Computed values

1. B$_{2}$NP (space group No. 26), under biaxial strain of -1.2% in the (100) plane: r2SCAN volume per atom 8 A^3/atom
2. AlInMgTe$_{4}$ (space group No. 82): r2SCAN CBM effective mass 0.38 m_0
3. TiBiS2 (space group P-6m2), on the lattice of TiBiSe2: LDA N(E) within ~0.2 eV of E$_{F}$ 0.805 states/eV per atom, average band velocity magnitude at E$_{F}$ 3.587 10⁵ m/s, maximum spin magnetic moment on a single atom 0.000 μ_B, DOS spin polarization near E$_{F}$ 1.00 %
4. SiSn (space group No. 51), under biaxial strain of +1.2% in the (001) plane: r2SCAN volume per atom 27 A^3/atom
5. AgZn$_{2}$Zr (space group No. 216): PBEsol calculated electronic band gap 0.0 eV
6. Au$_{2}$Mo$_{3}$Ta (space group No. 38): r2SCAN ΔH$_{f}$ 0.1 eV per atom
7. TaTiZnGa (space group I-4m2): PBEsol B$_{0}$ 152 GPa
8. alpha-OSn: v2-sregTM N(E) within ~0.4 eV of E$_{F}$ 0.052 states/eV per atom
9. C$_{2}$CdNiO$_{6}$ (space group No. 148), +2% (0001) biaxial strain, out-of-plane dimension fixed: PBEsol calculated electronic band gap 1.5 eV
10. In$_{2}$P$_{2}$Sr (space group No. 194): optB86b-vdW calculated minimum direct band gap 0.229 eV
11. BrCl$_{3}$Hf$_{2}$S$_{4}$ (space group No. 1): HISS (remark: doubtful: it includes the strain energy of another functional's geometry) energy relative to the composition-weighted average of HfS$_{2}$Br$_{2}$ and HfS$_{2}$Cl$_{2}$ in their P$\bar{1}$ forms 1.913 meV atom⁻¹
12. AgCaCu$_{4}$ (space group No. 216): PBEsol (remark: without LO-TO splitting) maximum zone-center phonon frequency (no LO-TO splitting) 277 cm-1